Within r2SCAN meta-GGA, Sc4Pd2CuAu [R-3m] is found to have an ε″ (interband, 3 eV) of 6.2 and an ε″ (interband, 5 eV) of 10.

LaCdSnH [P4/nmm] was studied in r2SCAN meta-GGA, where its ⟨V_Bader⟩(La) equals 22.9 Å3, its ⟨V_Bader⟩(Cd) equals 22.6 Å3, its ⟨V_Bader⟩(Sn) equals 30.4 Å3 and its ⟨V_Bader⟩(H) equals 8.9 Å3.

Ag5Au6In [Immm] was studied in r2SCAN meta-GGA, where its ε″ (interband, 3 eV) equals 6.0 and its ε″ (interband, 5 eV) equals 4.2.

ErYO2Te [P21/m] was studied in r2SCAN meta-GGA, where its m_h* (∥ b) equals 0.21 m₀, its hole eff. mass (8° from c) equals 1.9 m₀ and its effective mass of holes at 8° to the bc-plane normal equals 12 m₀.

Ti5Si2Sb2 [Cmce] was studied in r2SCAN meta-GGA, where its PDOS(E_F) of titanium 3d orbitals per eV per atom of Ti equals 0.98, its PDOS(E_F) of silicon 3p orbitals per eV per atom of Si equals 0.082, its PDOS(E_F) of antimony 5s orbitals per eV per atom of Sb equals 0.010 and its PDOS(E_F) of antimony 5p orbitals per eV per atom of Sb equals 0.10.

Within r2SCAN meta-GGA, Sc2Mn5AlB2 [P4/mbm] is found to have a formation energy of -0.33 eV per atom.

Cs3HgH5 [I4/mcm] was studied in r2SCAN meta-GGA, where its Cs 5p orbital occupancy per atom equals 6.0, its occupied Cs 5p band centre relative to the VBM equals -8.58 eV, its Hg 5d orbital occupancy per atom equals 9.9, its occupied Hg 5d band centre relative to the VBM equals -6.51 eV, its H 1s orbital occupancy per atom equals 1.6 and its occupied H 1s band centre relative to the VBM equals -1.97 eV.

SmOF [Pnma] was studied in r2SCAN meta-GGA, where its m_h* (∥ c) equals 1.3 m₀, its m_h* (∥ b) equals 1.3 m₀ and its a-axis hole mass m_h,a equals 3.3 m₀.

YMn3B2 [P6/mmm] was studied in r2SCAN meta-GGA, where its absorptive part ε_2 of the interband dielectric function averaged from 800 to 2500 nm equals 28.

Within r2SCAN meta-GGA, Cu2Ag5 [C2/m] is found to have a ρλ along the worst axis of 9.67 ×10⁻¹⁶ Ω m².

ZrPd5P [P4/mmm] was studied in r2SCAN meta-GGA, where its Zr 4d orbital occupancy per atom equals 2.7, its occupied Zr 4d band center relative to the Fermi level equals -3.65 eV, its Pd 4d orbital occupancy per atom equals 9.2, its occupied Pd 4d band center relative to the Fermi level equals -3.83 eV, its P 3p orbital occupancy per atom equals 3.6 and its occupied P 3p band center relative to the Fermi level equals -5.36 eV.

NaPr2(SO4)2F3 [C2/c] was studied in r2SCAN meta-GGA, where its formation energy equals -2.80 eV per atom.

Within r2SCAN+SOC, CaMnO2 [P4/mmm] is found to have a magnetocrystalline anisotropy constant of 0.29 MJ/m³ and an E_MAE of 0.089 meV per magnetic atom.

Within r2SCAN meta-GGA, Zr6Co5Rh [Cmmm] is found to have a plasma frequency of 3.91 eV, a Fermi velocity v_F (rms) of 4.17 ×10⁵ m/s, a ρλ of 14.4 ×10⁻¹⁶ Ω m², a smallest intraband plasma frequency of 3.78 eV, a largest principal plasma frequency of 4.03 eV and a product of bulk resistivity and mean free path (ρ_0λ) along the optimal axis of 13.5 ×10⁻¹⁶ Ω m².

Y6Ge2SbSe3 [C2/m] was studied in r2SCAN+rVV10, where its Y 4d orbital occupancy per atom equals 2.0, its Ge 4s orbital occupancy per atom equals 1.4, its occupied Ge 4s band center relative to the Fermi level equals -8.22 eV, its Ge 4p orbital occupancy per atom equals 3.3, its occupied Ge 4p band center relative to the Fermi level equals -1.78 eV and its Sb 5s orbital occupancy per atom equals 1.5.

Cs2VF4 [I4/mmm] was studied in r2SCAN+SOC, where its μ_orb of V (spins ∥ c) equals -0.027 Bohr magnetons and its V orbital moment for magnetization along [110] equals -0.026 Bohr magnetons.

Within r2SCAN+rVV10, RbK2As [Fm-3m] is found to have an electron effective mass m_n* (density of states) of 0.17 m₀, an effective density of states for electrons at T = 300 K of 1.8e+18 cm^-3, a gap to the next-higher conduction band of 1.55 eV, an effective mass of a hole (m*_h) of 1.7 m₀, a density of states effective mass of holes of 12 m₀ and a hole effective density of states (Nv) at 300 K of 1e+21 cm^-3.

Within r2SCAN meta-GGA, Ba4GaON3 [Pbca] is found to have a mass per unit volume of 5.87 g cm⁻³.

B2 RuSi was studied in r2SCAN meta-GGA, where its formation energy equals -0.65 eV per atom. As measured, RuSi (phase not stated) has a formation enthalpy of -84.5 kJ/mol (298 K).

NaTmS2 [R-3m] was studied in r2SCAN meta-GGA, where its d_NN(Tm–S) equals 2.70 Å and its d_NN(Na–S) equals 2.90 Å.

Within r2SCAN+rVV10, C12H14N4O3 [P-1] is found to have a 24 component of the elastic stiffness tensor in Voigt notation of 0.2 GPa, a 25 component of the elastic stiffness tensor in Voigt notation of 0.4 GPa, a 26 component of the elastic stiffness tensor in Voigt notation of 2.3 GPa, a 34 component of the elastic stiffness tensor in Voigt notation of -2.0 GPa, a 35 component of the elastic stiffness tensor in Voigt notation of 1.2 GPa and a 36 component of the elastic stiffness tensor in Voigt notation of 1.1 GPa.

NaGaO2 [R-3m] was studied in r2SCAN meta-GGA, where its hole effective mass in the ab plane equals 1.1 m₀ and its m_h* (∥ c) equals 29 m₀.

Within r2SCAN+U, CrO [Cccm] is found to have a largest on-site spin moment (sphere-integrated) of 2.87 Bohr magnetons and a total energy of the lowest non-AM ordering minus that of the lowest AM ordering of -226 meV per magnetic atom.

Within r2SCAN meta-GGA, CdHfGeO5 [C2/c] is found to have a d_NN(Ge–O) of 1.75 Å, a d_NN(Hf–O) of 2.04 Å and a d_NN(Cd–O) of 2.17 Å.

Within r2SCAN meta-GGA, Fe3Ni3Pt2 [Pmmm] is found to have a magnetic moment of 1.55 Bohr magnetons per atom.

Within r2SCAN meta-GGA, La3Ag3Al8 [Immm] is found to have a density of electronic states at ε_F of 0.23 per eV per atom.

Within r2SCAN meta-GGA, Ca2TiRh5B2 [P4/mbm] is found to have a Ti 3d orbital occupancy per atom of 2.7, an occupied Ti 3d band center relative to the Fermi level of -2.19 eV, a Rh 4d orbital occupancy per atom of 8.4, an occupied Rh 4d band center relative to the Fermi level of -2.82 eV, a B 2p orbital occupancy per atom of 2.5 and an occupied B 2p band center relative to the Fermi level of -4.12 eV.

Within r2SCAN meta-GGA, La6FeIn2 [P-62m] is found to have a formation energy of -0.28 eV per atom.

TiNiAs [Pnma] was studied in r2SCAN meta-GGA, where its optical reflectivity R at 450 nm equals 50 %, its optical reflectivity R at 550 nm equals 49 %, its optical reflectivity R at 633 nm equals 52 % and its optical reflectivity R at 650 nm equals 52 %.

LaCe2MoN5 [I4/mcm] was studied in r2SCAN meta-GGA, where its d_NN(Mo–N) equals 1.86 Å, its d_NN(Ce–N) equals 2.40 Å and its d_NN(La–N) equals 2.84 Å.

TiFeSi [Pnma] was studied in r2SCAN meta-GGA, where its average net Bader charge per Ti atom equals 1.35 e, its average net Bader charge per Fe atom equals -0.23 e and its average net Bader charge per Si atom equals -1.13 e.

Within r2SCAN meta-GGA, Y3Cu8Zn3 [Immm] is found to have a lightness in the CIE L*a*b* color space of 84, an a* coordinate in CIELAB color space of 1, a CIELAB b* of 7 and a CIELAB chroma C* of 7.